First-principles data

1. Zr2MoWGe4Si4 (C222, #21): WC N(E) within ~0.4 eV of EF 0.260 states/eV per atom
2. SrScGa (P4/nmm, #129): DFT-PBEsol N(E) within ~0.4 eV of EF 0.670 states/eV per atom, ω_max(Γ) of the simulation cell 243.7 cm-1
3. RuAl (P2/m, #10): WC N(E) within ~0.4 eV of EF 0.775 states/eV per atom
4. TaNb2Mo2Rh (I4mm, #107), at p = 16 GPa: r2SCAN+SOC N(E) within ~0.4 eV of EF 0.608 states/eV per atom
5. RuAl2 (I4/mmm, #139): DFT (LDA) N(E) within ~0.4 eV of EF 0.231 states/eV per atom
6. YMgPt2Sb2 (P-4m2, #115): DFT-r2SCAN N(E) within ~0.4 eV of EF 0.315 states/eV per atom, isotropic shear modulus μ (Hill approximation) 46.86 GPa, polycrystalline Young's modulus (Hill) 122.4 GPa, ω_max(Γ) of the simulation cell 232.3 cm-1, enthalpy of mixing ΔH_mix from the F-43m end members MgPtSb and YPtSb 37.40 meV atom⁻¹, Voigt-Reuss-Hill Poisson ratio ν_VRH 0.306
7. Nb4AgPd (Cmmm, #65): WC N(E) within ~0.4 eV of EF 0.691 states/eV per atom
8. RhCd2 (P4/mmm, #123): r2SCAN+rVV10 N(E) within ~0.4 eV of EF 0.333 states/eV per atom